Calculated properties

| Formula | Space group | Method | ΔH<sub>mix</sub> relative to AgPN<sub>2</sub> (I-42d) and AgAsN<sub>2</sub> (I-42d) [meV/atom] |
|---|---|---|---|
| Ag2AsPN4 | I-4 | RPA@r2SCAN | 6.103 |